First-principles data

crystal; symmetry; theory; result
ZnRh2Sc; P4/mmm; r2SCAN meta-GGA; "mean Bader charge (Sc) 1.57 e; mean Bader charge (Rh) -0.96 e; mean Bader charge (Zn) 0.36 e"
C8H14O2N2; P-1; r²SCAN+rVV10; "mean Bader charge (C) 0.47 e; mean Bader charge (H) 0.10 e; mean Bader charge (O) -1.26 e; mean Bader charge (N) -1.33 e"
Mo6CuSe6; C2/m; r²SCAN+rVV10; "mean Bader charge (Cu) 0.42 e; mean Bader charge (Mo) 0.66 e; mean Bader charge (Se) -0.73 e"
Li(XeF2)3(AsF6); P21; r²SCAN+rVV10; "mean Bader charge (Li) 0.92 e; mean Bader charge (As) 3.26 e; mean Bader charge (Xe) 1.28 e; mean Bader charge (F) -0.67 e"
AuNi2Te3; P-3m1; r2SCAN meta-GGA; "mean Bader charge (Ni) 0.10 e; mean Bader charge (Au) -0.23 e; mean Bader charge (Te) 0.01 e"
SnZnCu; F-43m; r2SCAN meta-GGA; "mean Bader charge (Cu) -0.44 e; mean Bader charge (Zn) 0.26 e; mean Bader charge (Sn) 0.19 e"
Pb2Cd(BO3)2; C2/m; r2SCAN meta-GGA; "mean Bader charge (Pb) 1.44 e; mean Bader charge (Cd) 1.39 e; mean Bader charge (B) 2.39 e; mean Bader charge (O) -1.51 e"
Ba2CuB2O6; C2/m; r²SCAN+U; "mean Bader charge (Ba) 1.62 e; mean Bader charge (Cu) 1.17 e; mean Bader charge (B) 2.40 e; mean Bader charge (O) -1.53 e"
TlK2CsI4; P2/m; r²SCAN+rVV10; "mean Bader charge (Cs) 0.80 e; mean Bader charge (K) 0.83 e; mean Bader charge (Tl) 0.62 e; mean Bader charge (I) -0.77 e"
Nb3B4; Immm; r2SCAN meta-GGA; "mean Bader charge (Nb) 1.20 e; mean Bader charge (B) -0.90 e"
C12H10N2O4SZn; C2/c; r²SCAN+rVV10; "mean Bader charge (N) -1.36 e; mean Bader charge (H) 0.11 e; mean Bader charge (Zn) 1.33 e; mean Bader charge (C) 0.16 e; mean Bader charge (O) -1.41 e; mean Bader charge (S) 4.05 e"
V3CaO5; P2_1/m; r²SCAN+U; "mean Bader charge (Ca) 1.56 e; mean Bader charge (V) 1.78 e; mean Bader charge (O) -1.38 e"
ZnTi3C; C2/m; r2SCAN meta-GGA; "mean Bader charge (Ti) 1.16 e; mean Bader charge (Zn) -1.28 e; mean Bader charge (C) -2.21 e"
Sn3Pt4MgBa2; P-4m2; r2SCAN meta-GGA; "mean Bader charge (Ba) 1.30 e; mean Bader charge (Mg) 1.52 e; mean Bader charge (Pt) -1.38 e; mean Bader charge (Sn) 0.47 e"
HfIn3Br7; Cm; r²SCAN+rVV10; "mean Bader charge (In) 0.75 e; mean Bader charge (Hf) 2.30 e; mean Bader charge (Br) -0.65 e"
CoRhSe4; P21/c; r2SCAN meta-GGA; "mean Bader charge (Co) 0.60 e; mean Bader charge (Rh) 0.29 e; mean Bader charge (Se) -0.22 e"
Ga3RuCa2; P6_3/mmc; r2SCAN meta-GGA; "mean Bader charge (Ca) 1.31 e; mean Bader charge (Ru) -1.16 e; mean Bader charge (Ga) -0.48 e"
dibasic sodium phosphate; P2_1; r2SCAN meta-GGA; "mean Bader charge (Na) 0.89 e; mean Bader charge (H) 0.65 e; mean Bader charge (P) 3.85 e; mean Bader charge (O) -1.57 e"
PtYbAs; P6_3/mmc; r2SCAN meta-GGA; "mean Bader charge (Yb) 1.61 e; mean Bader charge (Pt) -1.06 e; mean Bader charge (As) -0.55 e"
Cu13Si2; P-1; r2SCAN meta-GGA; "mean Bader charge (Cu) -0.01 e; mean Bader charge (Si) 0.07 e"
C6H5N3; P21/m; r²SCAN+rVV10; "mean Bader charge (C) 0.43 e; mean Bader charge (H) 0.27 e; mean Bader charge (N) -1.31 e"
Fe2CeCl8; C2/m; r²SCAN+U+rVV10; "mean Bader charge (Ce) 2.18 e; mean Bader charge (Fe) 1.37 e; mean Bader charge (Cl) -0.61 e"
YAuAl4Ge2; R-3m; r2SCAN meta-GGA; "mean Bader charge (Y) 1.69 e; mean Bader charge (Au) -4.13 e; mean Bader charge (Al) 1.85 e; mean Bader charge (Ge) -2.48 e"
CsK2YbP2O8; P-3m1; r2SCAN meta-GGA; "mean Bader charge (Cs) 0.88 e; mean Bader charge (K) 0.87 e; mean Bader charge (Yb) 2.25 e; mean Bader charge (P) 3.86 e; mean Bader charge (O) -1.58 e"
GaZn3Au; P2_1; r2SCAN meta-GGA; "mean Bader charge (Au) -0.93 e; mean Bader charge (Zn) 0.26 e; mean Bader charge (Ga) 0.14 e"
silver(III) fluoride; Im-3; r2SCAN meta-GGA; "mean Bader charge (Ag) 1.65 e; mean Bader charge (F) -0.55 e"
Y5Os2O12; C2/m; r2SCAN meta-GGA; "mean Bader charge (Y) 2.25 e; mean Bader charge (Os) 2.08 e; mean Bader charge (O) -1.28 e"
RhFeAs; P2_1/m; r2SCAN meta-GGA; "mean Bader charge (Fe) 0.43 e; mean Bader charge (Rh) -0.11 e; mean Bader charge (As) -0.32 e"
Al3Mo12Si; Pmmm; r2SCAN meta-GGA; "mean Bader charge (Mo) -0.23 e; mean Bader charge (Al) 1.15 e; mean Bader charge (Si) -0.65 e"
Ni4Sb3Se5; R3; r2SCAN meta-GGA; "mean Bader charge (Ni) 0.19 e; mean Bader charge (Sb) 0.55 e; mean Bader charge (Se) -0.48 e"
TlNbAs2O8; P-3m1; r2SCAN meta-GGA; "mean Bader charge (Tl) 0.87 e; mean Bader charge (Nb) 3.01 e; mean Bader charge (As) 2.89 e; mean Bader charge (O) -1.21 e"
Au2AgCuZr2Mg2; P-4m2; r2SCAN meta-GGA; "mean Bader charge (Mg) 1.58 e; mean Bader charge (Zr) 1.59 e; mean Bader charge (Cu) -1.06 e; mean Bader charge (Ag) -1.11 e; mean Bader charge (Au) -2.08 e"